With PBEsol, we obtain for tetragonal In$_{2}$SbBi [I$\bar{4}$2d] a polycrystalline shear modulus in the Voigt-Reuss-Hill approximation of 17.34 GPa, an E$_{Hill}$ of 45.29 GPa, a single-crystal elastic constant C11 of 54.31 GPa, a single-crystal elastic constant C12 of 31.18 GPa, a single-crystal elastic constant C13 of 31.29 GPa and a single-crystal elastic constant C33 of 53.83 GPa.
Calculations on tetragonal B$_{2}$NP [P$\bar{4}$m2] with PET-OMat-S (machine-learned potential) yield a polycrystalline shear modulus in the Voigt-Reuss-Hill approximation of 193.3 GPa, an E$_{Hill}$ of 448.6 GPa, a single-crystal elastic constant C11 of 474.7 GPa, a single-crystal elastic constant C12 of 50.92 GPa, a single-crystal elastic constant C13 of 112.8 GPa and a single-crystal elastic constant C33 of 483.5 GPa.
With r²SCAN, we obtain for Na2MnSnS4 [I-4] a polycrystalline shear modulus in the Voigt-Reuss-Hill approximation of 8.75 GPa, an E$_{Hill}$ of 23.88 GPa, a highest Γ-point phonon frequency of the simulation cell of 359.1 cm⁻¹, a largest local magnetic moment (spin contribution) of 4.328 μB, a ν (Hill average) of 0.364 and a polycrystalline longitudinal sound velocity of 3.799 km/s.
Calculations on tetragonal Zr$_{4}$RuPd intermetallic [P4/mmm] with SevenNet-l3i5 (machine-learned potential) (remark: doubtful: it relaxed to a cell whose proportions differ from the given one's by over 8%) yield a polycrystalline shear modulus in the Voigt-Reuss-Hill approximation of 21.64 GPa, an E$_{Hill}$ of 60.70 GPa, a single-crystal elastic constant C11 of 162.2 GPa, a single-crystal elastic constant C12 of 111.2 GPa, a single-crystal elastic constant C13 of 95.56 GPa and a single-crystal elastic constant C33 of 94.12 GPa.
Calculations on tetragonal CuNiSn$_{4}$ intermetallic [P4/mmm] with SevenNet-0 (machine-learned potential) yield a polycrystalline shear modulus in the Voigt-Reuss-Hill approximation of 13.48 GPa, an E$_{Hill}$ of 37.73 GPa, a single-crystal elastic constant C11 of 82.60 GPa, a single-crystal elastic constant C12 of 59.16 GPa, a single-crystal elastic constant C13 of 48.98 GPa and a single-crystal elastic constant C33 of 85.95 GPa.
Calculations on monoclinic NbPtGe (niobium platinum germanide) [P2$_{1}$/m] with PET-OMat-S (machine-learned potential) yield a polycrystalline shear modulus in the Voigt-Reuss-Hill approximation of 53.40 GPa, an E$_{Hill}$ of 144.4 GPa, a ν (Hill average) of 0.352, a polycrystalline longitudinal sound velocity of 4.407 km/s, a polycrystalline transverse sound velocity of 2.105 km/s and an elastic Debye temperature θ$_{D}$ of 276.5 K.
With PET-MAD-S 1.6 (machine-learned potential), we obtain for KAg2AsCl6 [R-3] a polycrystalline shear modulus in the Voigt-Reuss-Hill approximation of 6.66 GPa, an E$_{Hill}$ of 17.61 GPa, a single-crystal elastic constant C11 of 35.73 GPa, a single-crystal elastic constant C12 of 17.98 GPa, a single-crystal elastic constant C13 of 9.67 GPa and a single-crystal elastic constant C33 of 17.23 GPa.
With PET-MAD-S 1.6 (machine-learned potential), we obtain for tetragonal YAgF$_{4}$ (yttrium silver fluoride) [P4/mmm] a polycrystalline shear modulus in the Voigt-Reuss-Hill approximation of 37.02 GPa, an E$_{Hill}$ of 97.34 GPa, a single-crystal elastic constant C11 of 163.5 GPa, a single-crystal elastic constant C12 of 72.63 GPa, a single-crystal elastic constant C13 of 50.23 GPa and a single-crystal elastic constant C33 of 126.5 GPa.
With SevenNet-l3i5 (machine-learned potential), we obtain for tetragonal BaRuRhP$_{2}$ (barium ruthenium rhodium phosphide) [I$\bar{4}$m2] a polycrystalline shear modulus in the Voigt-Reuss-Hill approximation of 32.12 GPa, an E$_{Hill}$ of 85.31 GPa, a single-crystal elastic constant C11 of 162.0 GPa, a single-crystal elastic constant C12 of 81.98 GPa, a single-crystal elastic constant C13 of 49.51 GPa and a single-crystal elastic constant C33 of 97.33 GPa.
Calculations on orthorhombic Mg$_{2}$GaSi (magnesium gallium silicide) [Amm2] with SevenNet-l3i5 (machine-learned potential) yield a polycrystalline shear modulus in the Voigt-Reuss-Hill approximation of 17.75 GPa, an E$_{Hill}$ of 48.28 GPa, a ν (Hill average) of 0.360, a polycrystalline longitudinal sound velocity of 5.118 km/s, a polycrystalline transverse sound velocity of 2.393 km/s and an elastic Debye temperature θ$_{D}$ of 297.4 K.
Calculations on KSrIrH6 [F-43m] with SevenNet-l3i5 (machine-learned potential) yield a polycrystalline shear modulus in the Voigt-Reuss-Hill approximation of 13.21 GPa, an E$_{Hill}$ of 35.92 GPa, a single-crystal elastic constant C11 of 61.03 GPa, a single-crystal elastic constant C12 of 33.39 GPa, a single-crystal elastic constant C44 of 12.82 GPa and a ν (Hill average) of 0.359.
Calculations on monoclinic ordered InAs$_{0.25}$P$_{0.25}$Sb$_{0.5}$ [Cm] with SevenNet-l3i5 (machine-learned potential) yield a polycrystalline shear modulus in the Voigt-Reuss-Hill approximation of 18.28 GPa, an E$_{Hill}$ of 48.05 GPa, a highest Γ-point phonon frequency of the simulation cell of 295.0 cm⁻¹, a ΔH$_{mix}$ relative to In$_{2}$AsSb (Cm) and In$_{2}$PSb (Cm) of -3.157 meV/atom, a ν (Hill average) of 0.315 and a Vickers hardness H$_{V}$ from an empirical formula of 2.760 GPa.
With PET-OMat-S (machine-learned potential), we obtain for TiNb3Ru [R3m] a polycrystalline shear modulus in the Voigt-Reuss-Hill approximation of 49.88 GPa, an E$_{Hill}$ of 136.8 GPa, a highest Γ-point phonon frequency of the simulation cell of 247.1 cm⁻¹, a ΔH$_{mix}$ relative to Ti$_{4}$Ru (R$\bar{3}$m) and Nb$_{4}$Ru (R$\bar{3}$m) of 24.75 meV/atom, a ν (Hill average) of 0.372 and a polycrystalline longitudinal sound velocity of 5.402 km/s.
Calculations on cubic ZrAgIn intermetallic [F$\bar{4}$3m] with MACE-MPA-0 (machine-learned potential) yield a polycrystalline shear modulus in the Voigt-Reuss-Hill approximation of 30.76 GPa, an E$_{Hill}$ of 82.11 GPa, a single-crystal elastic constant C11 of 118.3 GPa, a single-crystal elastic constant C12 of 65.01 GPa, a single-crystal elastic constant C44 of 33.87 GPa and a ν (Hill average) of 0.335.
Calculations on Ca2N2H [C2/c] with PET-OMat-S (machine-learned potential) yield a polycrystalline shear modulus in the Voigt-Reuss-Hill approximation of 28.73 GPa, an E$_{Hill}$ of 73.06 GPa, a ν (Hill average) of 0.271, a polycrystalline longitudinal sound velocity of 6.155 km/s, a polycrystalline transverse sound velocity of 3.449 km/s and an elastic Debye temperature θ$_{D}$ of 463.3 K.
Calculations on Hf2NbMo3 [R-3m] with PET-OMAD-S (machine-learned potential) yield a polycrystalline shear modulus in the Voigt-Reuss-Hill approximation of 45.53 GPa, an E$_{Hill}$ of 125.4 GPa, a single-crystal elastic constant C11 of 236.9 GPa, a single-crystal elastic constant C12 of 139.4 GPa, a single-crystal elastic constant C13 of 135.7 GPa and a single-crystal elastic constant C33 of 233.6 GPa.